Sc3AlN4 (R-3m, no. 166), (11-20) facet, 7.8 Å thin film
functional: SCAN
electron affinity: 2.92 eV

Zn3STe2 (P3m1, no. 156), (11-20) facet, 8.3 Å thin film
functional: HSE06@PBE
electron affinity: 3.22 eV

tungsten dioxydichloride (Pmc2_1, no. 26), two-dimensional crystal, 1-layer
functional: HSE06@PBE
electron affinity: 5.67 eV

silicon dioxide (Cc, no. 9), (010) facet, 8.8 Å thin film
functional: RPBE
electron affinity: 4.28 eV
experiment: SiO2 (phase not stated): electron affinity = 0.9 eV

layered hexagonal AlN (P63/mmc), (0001) surface, 18.8 Å film
functional: LDA
electron affinity: 2.25 eV
experiment: AlN (P63mc): electron affinity = 1.9 eV

InGaAlAs3 (Imm2), (100) surface, 4.1 Å film
functional: GGA-PBEsol
electron affinity: 3.76 eV

ZnP2 (P41212), (001) surface, 4.6 Å film
functional: GGA-PBEsol
electron affinity: 3.56 eV

PbCdSnTe3 (P3m1), (11-20) surface, 8.8 Å film
functional: GGA-PBEsol
electron affinity: 4.21 eV

Sn3GeS5Se3, sheet
functional: revPBE
remark: doubtful
electron affinity: 5.23 eV

GaAlAs2 (Cm), (010) surface, 10.0 Å film
functional: GGA-PBEsol
electron affinity: 4.00 eV

bismuth(III) telluride (R-3m, no. 166), two-dimensional crystal, number of layers: 2
functional: HSE06@PBE
electron affinity: 4.23 eV
experiment: Bi2Te3 (R-3m): electron affinity = 5.2 eV

stannite copper cadmium germanium selenide, (100) facet, 8.6 Å thin film
functional: r²SCAN
electron affinity: 4.86 eV

GaAlO3, (100) film, about 12 Å thick (on the ordered crystal's own axes), with Sc for the outermost Al
functional: GGA-PBE
electron affinity: 3.21 eV

SiGe (R3m), (11-20) surface, 6.0 Å film, hydrogen-capped
functional: HSE06@PBE
electron affinity: 3.02 eV

MgZnO2 (R3m, no. 160), (11-20) facet, 4.9 Å thin film
functional: GGA-PBEsol
electron affinity: 3.44 eV

1T-SnSSe, two-dimensional crystal, number of layers: 2
functional: LDA
remark: doubtful
electron affinity: 5.41 eV

CdCl2-type nickel diiodide (R-3m, no. 166), two-dimensional crystal, number of layers: 3
functional: PBE+D3(BJ)
remark: not the ground state
electron affinity: 5.00 eV

hexagonal zinc(II) selenide, (11-20) facet, 10.1 Å thin film
functional: HSE
electron affinity: 3.48 eV
experiment: ZnSe (F-43m): electron affinity = 4.09 eV (approximate value)

PbCdSSe (R3m), (11-20) surface, 4.1 Å film
functional: HSE03
electron affinity: 3.04 eV

BiSb3SeTe5 (Cm, no. 8), two-dimensional crystal, number of layers: 2
functional: LDA
remark: doubtful
electron affinity: 4.59 eV

wurtzite cadmium(II) sulfide (P6_3mc, no. 186), (11-20) facet, 12.6 Å thin film
functional: GGA-PBEsol
electron affinity: 4.54 eV
experiment: CdS (P63mc): electron affinity = 4.5 eV

HfSn2S6 (R-3, no. 148), two-dimensional crystal, number of layers: 2
functional: GGA-PBE
electron affinity: 5.85 eV

BeZn2S3 (P3m1, no. 156), (11-20) facet, 3.7 Å thin film
functional: LDA
electron affinity: 3.32 eV

W3S5Se (Cm, no. 8), two-dimensional crystal, 1-layer
functional: HSE
remark: doubtful
electron affinity: 3.32 eV

Cd2MgSe3 (I-4m2, no. 119), (100) facet, 10.7 Å thin film
functional: PBE+D3(BJ)
electron affinity: 4.14 eV

germanium monoselenide, two-dimensional crystal
functional: GGA-PBE
electron affinity: 3.25 eV

r-BN (R3m), sheet, 2 layers
functional: LDA
remark: doubtful
electron affinity: 1.82 eV
experiment: BN (cubic, F-43m): electron affinity = -0.3 eV

aluminium tantalate (C2/c, no. 15), (010) facet, 15.0 Å thin film
functional: GGA-PBE
electron affinity: 3.94 eV

PtAsBr (P3m1), sheet, 1 layer
functional: GGA-PBEsol
remark: doubtful
electron affinity: 3.79 eV

zirconium oxide, (100) thin film, thickness t ≈ 7 Å
functional: rev-vdW-DF2
electron affinity: 2.68 eV

Cd5STe4 (R3m), (11-20) surface, 6.9 Å film
functional: r²SCAN
electron affinity: 3.81 eV

SnSb2Te4 (R-3m), sheet, 1 layer
functional: HSE
electron affinity: 4.20 eV